Ba3Pt2AuAs3 (R32) by HSE (remark: doubtful) -> energy of mixing from BaAuAs and BaPtAs in the P-6m2 structure -9.463 meV/atom